Computed values

1. 4H-SiC (P63mc, no. 186), Cl atom occupying a C lattice site (ClC), 4H polytype, charge 0, spin 1/2, on the hexagonal site of C, about Cs symmetry, nucleus: Si with 3 C at 1.83 Å, 1 Cl at 2.51 Å and 3 Si at 2.63 to 2.64 Å, with the most spin: DD-PBE0 on HSE06 geometries site spin magnetisation (Voronoi-cell integration) 0.321 electrons
2. Si-I, As–F complex (As_Si–F_i), charge +1, spin 1/2, about Cs symmetry, nucleus: Si with 4 Si at 2.34 to 2.35 Å, 5.59 Å from the atom with the most spin: PBEsol on HSE06 geometries (remark: this charge is never the stable one; probably depends on the cell's size) site spin magnetisation (Voronoi-cell integration) 0.012 electrons
3. α-Al2O3, C–N complex (CO–NO), charge +1, spin 1, about C1 symmetry, nucleus: Al with 5 O at 1.84 to 2.00 Å and 1 C at 2.14 Å, 2.14 Å from the atom with the most spin: hybrid DFT (HSE06) (remark: the ground state is unsure) site spin magnetisation (Voronoi-cell integration) 0.078 electrons, site-projected net spin of s character (PAW sphere) 0.013 electrons, local p-channel spin population (PAW-sphere projection) 0.024 electrons, d-projected spin magnetization within the atom's PAW sphere 0.013 electrons
4. cubic diamond (C), substitutional Cu impurity (CuC), charge -1, spin 1, about C2v symmetry, nucleus: C with 4 C at 1.53 to 1.55 Å, 3.97 Å from the atom with the most spin, mean of 4 alike: r2SCAN on HSE06 geometries site spin magnetisation (Voronoi-cell integration) 0.027 electrons
5. quartz (SiO2) (P3221, no. 154), Na interstitial defect (Na_i), charge 0, spin 1/2, about C1 symmetry, nucleus: Si with 4 O at 1.69 to 1.76 Å, with the most spin: r2SCAN on HSE06 geometries (remark: this charge is never the stable one) site spin magnetisation (Voronoi-cell integration) 0.568 electrons
6. monoclinic HfO2, Si–vacancy complex (SiHf–VO), charge +1, spin 1/2, on the O site with 3 Hf at a mean 2.08 Å, about C1 symmetry, nucleus: Hf with 7 O at 2.02 to 2.36 Å, 3.46 Å from the atom with the most spin: DD-PBE0 on HSE06 geometries (remark: this charge is never the stable one) site spin magnetisation (Voronoi-cell integration) 0.004 electrons
7. Si2N2O (Cmc21), C on N's site next to interstitial H, charge -1, spin 1/2, about C1 symmetry, nucleus: Si with 1 O at 1.64 Å, 3 N at 1.74 to 1.84 Å and 1 H at 1.80 Å, 1.8 Å from the atom with the most spin: DD-PBE0 on HSE06 geometries (remark: this charge is never the stable one) site spin magnetisation (Voronoi-cell integration) 0.056 electrons
8. zinc-blende Si0.5Ge0.5, B–vacancy complex (BSi–VSi), an ordered alloy, charge -1, spin 1, about Cs symmetry, nucleus: Si with 4 Ge at 2.40 to 2.42 Å, 2.42 Å from the atom with the most spin, mean of 2 alike: hybrid DFT (HSE06) site spin magnetisation (Voronoi-cell integration) 0.057 electrons, site-projected net spin of s character (PAW sphere) 0.003 electrons, local p-channel spin population (PAW-sphere projection) 0.016 electrons, d-projected spin magnetization within the atom's PAW sphere 0.003 electrons
9. zinc-blende GaAs, N–vacancy complex (NAs–VGa), charge -2, spin 1/2, about C1 symmetry, nucleus: Ga with 4 As at 2.44 to 2.47 Å, 2.44 Å from the atom with the most spin: PBEsol on HSE06 geometries site spin magnetisation (Voronoi-cell integration) 0.010 electrons
10. ordered Hf0.5Zr0.5O2 (Pc, no. 7), vacancy–vacancy complex (VO–VZr), polar orthorhombic phase, Hf and Zr in alternate (001) planes, charge -3, spin 1/2, on the O site with 1 Hf and 2 Zr at a mean 2.11 Å, about C1 symmetry, nucleus: Hf with 7 O at 2.03 to 2.28 Å, 3.5 Å from the atom with the most spin: DD-PBE0 on HSE06 geometries site spin magnetisation (Voronoi-cell integration) 0.009 electrons
11. β-Si3N4, Mn atom occupying a Si lattice site (MnSi), charge -1, spin 2, about Cs symmetry, nucleus: Mn with 4 N at 1.85 to 1.93 Å, part of the defect and with the most spin: hybrid DFT (HSE06) site spin magnetisation (Voronoi-cell integration) 3.656 electrons, site-projected net spin of s character (PAW sphere) 0.020 electrons, local p-channel spin population (PAW-sphere projection) 0.062 electrons, d-projected spin magnetization within the atom's PAW sphere 3.507 electrons
12. zinc-blende InP (F-43m), vacancy of In, charge -1, spin 1, about C2v symmetry, nucleus: In with 4 P at 2.55 to 2.57 Å, 2.56 Å from the atom with the most spin, mean of 6 alike: hybrid DFT (HSE06) (remark: a lower, rearranged state exists; the ground state is unsure) site spin magnetisation (Voronoi-cell integration) 0.005 electrons, site-projected net spin of s character (PAW sphere) -0.004 electrons, local p-channel spin population (PAW-sphere projection) -0.004 electrons, d-projected spin magnetization within the atom's PAW sphere 0.009 electrons
13. hexagonal La2O3 (P-3m1), C on La's site, charge +3, spin 1, about C1 symmetry, nucleus: La with 7 O at 2.35 to 2.77 Å, 2.77 Å from the atom with the most spin: hybrid DFT (HSE06) (remark: a lower, rearranged state exists; not fully relaxed) site spin magnetisation (Voronoi-cell integration) -0.008 electrons, local p-channel spin population (PAW-sphere projection) -0.001 electrons, d-projected spin magnetization within the atom's PAW sphere -0.004 electrons, atomic f spin population ρf (PAW sphere) -0.001 electrons